Computed values

Formula	System	Method	Remark	Result
amorphous SiO₂ surface with an OH density of 4.1 nm⁻²	reaction [C2H3O2]* + Ru(PhEt)(Et-chd) → [C2H3O2]Ru(PhEt)* + Et-chd (Ru(PhEt)(Et-chd) = (1-ethyl-1,4-cyclohexadiene)(ethylbenzene)ruthenium) at a full inhibitor layer of acetic acid (bound by AcOH + OH* → C2H3O2* + H2O; 3.4 per nm²), less one molecule per cell,, lateral cell area 1.45 nm², under 10 Pa of gas	transition-state theory on HSE06-D3(BJ)//r2SCAN+rVV10	not checked against measurements; crowded by its periodic images; from a constrained structure, not a true saddle; one patch of a glass that a learned potential made; the products lie above the transition state; the slab has a lower form; with estimated vibrations	log10 of the net rate per site in s⁻¹, ignoring competing reactions (150 °C) -25.1; log10 of the net rate per site in s⁻¹, ignoring competing reactions (250 °C) -20.3; log10 of the net rate per site in s⁻¹, ignoring competing reactions (350 °C) -17.4
pristine Ru(0001)	reaction HfCp2Me2 → Hf(C5H5)Me2* + C5H5* (HfCp2Me2 = bis(cyclopentadienyl)dimethylhafnium), lateral cell area 1.01 nm², under 10 Pa of gas	transition-state theory on rev-vdW-DF2//r2SCAN+rVV10	this method missed its lab check on sticking probabilities; a higher saddle may lie on the way; crowded by its periodic images	log10 of the net rate per site in s⁻¹, ignoring competing reactions (150 °C) 4.1; log10 of the net rate per site in s⁻¹, ignoring competing reactions (250 °C) 4.1; log10 of the net rate per site in s⁻¹, ignoring competing reactions (350 °C) 4.1; log10 of the net rate per site in s⁻¹, ignoring competing reactions (450 °C) 4.0
amorphous Si3N4 with 4.3 NH2 and 4.3 NH per nm²	reaction N-H* + Hf(NEtMe)4 → N-Hf(NEtMe)3* + HNEtMe (Hf(NEtMe)4 = tetrakis(ethylmethylamido)hafnium) at a full inhibitor layer of acetylacetone (enol) (bound by Hacac + NH2* → C5H7O2* + NH3; 3.4 per nm²), less one molecule per cell,, 1.16 nm² cell, gas at 10 Pa	transition-state theory on optB88-vdW//r2SCAN+rVV10	not checked against measurements; crowded by its periodic images; from a constrained structure, not a true saddle; its edge-sharing tetrahedra may be unusually reactive; one patch of a glass that a learned potential made; the slab has a lower form; with estimated vibrations	log10 of the net rate per site in s⁻¹, ignoring competing reactions (150 °C) -20.4; log10 of the net rate per site in s⁻¹, ignoring competing reactions (250 °C) -17.4; log10 of the net rate per site in s⁻¹, ignoring competing reactions (350 °C) -15.3
bare W(110)	reaction MoO2(acac)2 → C10H13MoO6* + H* (by C-H scission; MoO2(acac)2 = bis(acetylacetonato)dioxomolybdenum) at a full inhibitor layer of aniline (bound by aniline → C6H6N* + ½ H2; 2.0 per nm²), less one molecule per cell,, 1.48 nm² cell, gas at 10 Pa	transition-state theory on optB88-vdW//r2SCAN+rVV10	not checked against measurements; with estimated vibrations	log10 of the net rate per site in s⁻¹, ignoring competing reactions (150 °C) 4.2; log10 of the net rate per site in s⁻¹, ignoring competing reactions (250 °C) 4.1; log10 of the net rate per site in s⁻¹, ignoring competing reactions (350 °C) 4.1